Formula, System, Functional, Remark, Vertical first electron affinity [eV], Adiabatic electron affinity EA_ad [eV], VDE of the anion [eV]
gaseous SiOF2, name: difluorooxosilicon, r2SCAN-D4//ωB97X-D3(BJ), not checked against measurements, 0.60, 1.68, 2.85